Simulation summary

1. Y4N2SeS2 in C2/m, No. 12: r2SCAN+SOC Eg (r2SCAN+SOC) 1.72 eV
2. NiPt in Pmmm, No. 47: DFT (r2SCAN) density of states at the Fermi level with spin-orbit coupling 1.19 per eV per atom, cohesive energy per atom with spin-orbit coupling (SOC) 4.88 eV atom⁻¹
3. Tl2CuHgCl6 in C2/m, No. 12: r2SCAN+U+rVV10 mean Tl Bader volume 31.2 Å^3, mean Cu Bader volume 11.1 Å^3, mean Hg Bader volume 21.5 Å^3, mean Cl Bader volume 28.0 Å^3
4. Lu2Hf2O7 in C2/m: DFT (r2SCAN) bulk modulus 107 GPa
5. Ca5PbCl12 in C2/m, No. 12: r2SCAN+rVV10 mean net atomic charge of Ca from Bader analysis 1.60 e, mean net atomic charge of Pb from Bader analysis 1.32 e, mean net atomic charge of Cl from Bader analysis -0.78 e
6. Be2Br3Cl in Cm, No. 8: r2SCAN+rVV10 C46 2.0 GPa
7. CsRbMgSn in Amm2, No. 38: DFT (r2SCAN) mean net atomic charge of Cs from Bader analysis 0.64 e, mean net atomic charge of Rb from Bader analysis 0.71 e, mean net atomic charge of Mg from Bader analysis 1.05 e, mean net atomic charge of Sn from Bader analysis -2.41 e
8. Hf6Os7Al16 in Fm-3m: DFT (r2SCAN) cell volume per atom 15.9 Å^3/atom
9. trigonal cesium nitrate: DFT (r2SCAN) mean net atomic charge of Cs from Bader analysis 0.92 e, mean net atomic charge of N from Bader analysis 0.88 e, mean net atomic charge of O from Bader analysis -0.60 e
10. CaLaAgTe2Se in Cmcm, No. 63: r2SCAN+rVV10 modulus of elasticity in shear 20.0 GPa, tensile modulus 52.4 GPa, Poisson ratio (ν) 0.31, crystallographic density Dx 5.91 g/cm3, bulk modulus 45.6 GPa, universal anisotropy factor AU 0.65
11. LaScNpO6 in P-31c, No. 163: DFT (r2SCAN) C11 223 GPa, C12 129 GPa, C13 89.1 GPa, C33 129 GPa, C44 56.8 GPa, C15 15.8 GPa
12. HfTiAg4 in P4/mmm, No. 123: DFT (r2SCAN) spontaneous magnetization 0.044 T, spin polarization ratio at the Fermi level 17 %